Calculated properties

Compound & Symmetry & System & Theory & Remark & Result & expt. \\
\hline
trigonal Sn$_2$SSe$_2$Te & P3m1 & - & r2SCAN+rVV10 & without LO-TO splitting & highest zone-center phonon frequency 303 cm⁻¹ & - \\
NaAgGa2Te4 & I-4 & -1.5% biaxial strain in the (001) plane & PBEsol & without LO-TO splitting & highest zone-center phonon frequency 204 cm⁻¹ & - \\
tetragonal BeZn$_4$STe$_4$ & I$\bar{4}$ & - & r2SCAN & - & mean electron effective mass 0.15 electron masses & - \\
hexagonal boron nitride (BN) & P$\bar{6}$m2 & - & RPA@r2SCAN & - & formation energy -1.30 eV per atom & BN (hexagonal, P63/mmc): formation enthalpy -254.4 kJ/mol (298 K) \\